Simulation summary

formula, symmetry, functional, density [g/cm3], E_compound − E_competing phases [meV/atom], cohesive energy [eV/atom]
Be₃TeSe₂, No. 156, r2SCAN+rVV10, 4.60, 43, 4.00